DFT results

| Formula | Space group | System | Theory | Result |
|---|---|---|---|---|
| Ni2ScSi | P63/mmc | - | DFT (r2SCAN) | lattice constant a 3.905 Å; lattice constant c 8.245 Å |
| Ir2YLaP2O2 | P4mm | Se_P defect (site 1 of 2), 1 in 8 | DFT (r2SCAN) | lattice constant a 3.971 Å; lattice constant c 8.490 Å; mean distance from the doped site to its 4 nearest neighbours 2.754 Å; change in volume per atom 1.625 % |
| Ga6ScLa | P4/mmm | Sn_Ga defect (next to 8 Ga and 4 La), 1 in 24 | DFT (r2SCAN) | lattice constant a 4.311 Å; lattice constant c 8.502 Å; mean distance from the doped site to its 12 nearest neighbours 3.162 Å; change in volume per atom 1.246 % |
| BiAgPd6 | P4/mmm | - | DFT (r2SCAN) | lattice constant a 5.644 Å; lattice constant c 4.096 Å; density 12.16 g/cm³; mean distance to the nearest neighbour 2.804 Å; mean distance from Pd to its 12 nearest neighbours 2.847 Å |
| SnZrS3Se | Pm | - | r2SCAN+rVV10 | lattice constant a 6.011 Å; lattice constant b 3.691 Å; lattice constant c 6.467 Å; density 4.458 g/cm³; mean distance to the nearest neighbour 2.566 Å; mean distance from Sn to its 6 nearest neighbours 2.606 Å |
| IrO2 | Pa-3 | Zn_Ir defect, 1 in 16 | DFT (r2SCAN) | lattice constant a 4.882 Å; mean distance from the doped site to its 6 nearest neighbours 2.064 Å; change in volume per atom 0.042 % |
| Sr3FeN3 | P63/m | - | DFT (r2SCAN) | lattice constant a 7.606 Å; lattice constant c 5.287 Å |
| Y2HfP3 | P-3m1 | - | DFT (PBEsol) | lattice constant a 3.841 Å; lattice constant c 9.489 Å |
| YGe2TaO8 | I-4 | - | DFT (r2SCAN) | lattice constant a 4.876 Å; lattice constant c 10.71 Å |
| ZrHf7C3N5 | P3m1 | O_N defect (site 1 of 5), 5% O | DFT (r2SCAN) | lattice constant a 3.182 Å; lattice constant c 21.97 Å; mean distance from the doped site to its 6 nearest neighbours 2.354 Å; change in volume per atom 0.080 % |
| Pd4AuSn | C2/m | - | DFT (r2SCAN) | lattice constant a 8.861 Å; lattice constant b 3.941 Å; lattice constant c 5.812 Å; density 12.76 g/cm³; mean distance to the nearest neighbour 2.792 Å; β of the conventional cell 108.0 ° |
| GaInS3 | P61 | Zn_Ga defect, 1 in 6 | DFT (r2SCAN) | lattice constant a 6.743 Å; lattice constant c 18.12 Å; mean distance from the doped site to its 4 nearest neighbours 2.324 Å; change in volume per atom -0.512 % |
| Al3Cu2Co | P3m1 | - | DFT (r2SCAN) | lattice constant a 2.720 Å; lattice constant c 12.20 Å |
| Sn2Pd6Si | P-62m | - | DFT (r2SCAN) | lattice constant a 6.939 Å; lattice constant c 3.472 Å; density 10.37 g/cm³; mean distance to the nearest neighbour 2.553 Å; shortest distance between two atoms 2.431 Å |
| FeSi-type RuSi | - | Li_Ru defect, 1 in 16 | DFT (r2SCAN) | lattice constant a 4.695 Å; mean distance from the doped site to its 13 nearest neighbours 2.666 Å; change in volume per atom -0.648 % |
| Mg3CrN4 | Pmn21 | Si substituting for N (site 1 of 3), 12.5% Si | DFT (r2SCAN) | lattice constant a 6.575 Å; lattice constant b 5.952 Å; lattice constant c 5.395 Å; mean distance from the doped site to its nearest neighbour 2.239 Å; change in volume per atom 10.18 % |
| CaSrSi4 | P-3m1 | - | DFT (r2SCAN) | lattice constant a 3.932 Å; lattice constant c 10.04 Å |
| Ca9In4 | I4/m | - | DFT (r2SCAN) | lattice constant a 12.63 Å; lattice constant c 5.392 Å; density 3.168 g/cm³; mean distance to the nearest neighbour 3.262 Å; shortest distance between two atoms 3.211 Å |
| Y2MgTe4 | I41/amd | Cu_Mg defect, 1 in 4 | DFT (PBEsol) | lattice constant a 8.665 Å; lattice constant c 12.40 Å; mean distance from the doped site to its 4 nearest neighbours 2.601 Å; change in volume per atom -2.518 % |
| SnY4N2S | P-6m2 | Te_S defect, 1 in 4 | DFT (r2SCAN) | lattice constant a 3.605 Å; lattice constant c 14.07 Å; mean distance from the doped site to its 6 nearest neighbours 2.919 Å; change in volume per atom 2.267 % |
| AlCu6Ti3 | Amm2 | Co_Cu defect (site 6 of 6), 8.33% Co | DFT (PBEsol) | lattice constant a 4.280 Å; lattice constant b 4.259 Å; lattice constant c 14.28 Å; mean distance from the doped site to its 14 nearest neighbours 2.761 Å; change in volume per atom -0.968 % |
| GeSiCSn | I212121 | Sb_Sn defect, 1 in 8 | DFT (r2SCAN) | lattice constant a 5.143 Å; lattice constant b 5.373 Å; lattice constant c 10.41 Å; mean distance from the doped site to its 2 nearest neighbours 2.327 Å; change in volume per atom 0.286 % |
| GaIn2BAs4 | Pm | N_As defect (site 7 of 8), 1 in 16 | DFT (r2SCAN) | lattice constant a 6.910 Å; lattice constant b 3.932 Å; lattice constant c 13.17 Å; mean distance from the doped site to its 4 nearest neighbours 2.194 Å; change in volume per atom -3.924 % |
| Ca3Ru4Ge4 | I-43m | Ga substituting for Ge, 1 in 12 | DFT (r2SCAN) | lattice constant a 7.564 Å; mean distance from the doped site to its 4 nearest neighbours 2.495 Å; change in volume per atom 0.183 % |
| Pt8YSr3 | Cm | - | DFT (r2SCAN) | lattice constant a 9.538 Å; lattice constant b 5.507 Å; lattice constant c 9.502 Å |
| SnCuSb | P3m1 | - | r2SCAN+rVV10 | lattice constant a 4.055 Å; lattice constant c 4.779 Å; density 7.419 g/cm³; mean distance to the nearest neighbour 2.615 Å; mean distance from Cu to its 6 nearest neighbours 2.629 Å |
| Ag2SiTe3 | Cc | Se_Te defect (site 1 of 3), 1 in 18 | DFT (PBEsol) | lattice constant a 7.412 Å; lattice constant b 13.26 Å; lattice constant c 7.414 Å; mean distance from the doped site to its 4 nearest neighbours 2.536 Å; change in volume per atom -1.053 % |
| Zn3AuSc4 | P4/mmm | - | DFT (r2SCAN) | lattice constant a 4.733 Å; lattice constant c 6.659 Å |
| YScCS | P63mc | - | hybrid DFT (HSE06) | lattice constant a 3.573 Å; lattice constant c 12.39 Å; density 4.312 g/cm³; mean distance to the nearest neighbour 2.482 Å; shortest distance between two atoms 2.392 Å |
| Au2Mg2Ba | I4/mmm | - | DFT (r2SCAN) | lattice constant a 4.469 Å; lattice constant c 12.66 Å |
| HfTiGe | I4/mmm | - | DFT (r2SCAN) | lattice constant a 3.781 Å; lattice constant c 14.79 Å; density 9.391 g/cm³; mean distance to the nearest neighbour 2.717 Å; shortest distance between two atoms 2.674 Å |
| AuV4C3 | P63/mmc | Ga_Au defect, 25% Ga | DFT (r2SCAN) | lattice constant a 2.918 Å; lattice constant c 22.91 Å; mean distance from the doped site to its 12 nearest neighbours 2.810 Å; change in volume per atom -0.733 % |